BaCaGa (space group P4/nmm), neutral O interstitial, 24-atom cell; LDA; density of states within about 0.4 eV of the Fermi energy: 1.130 states/eV per atom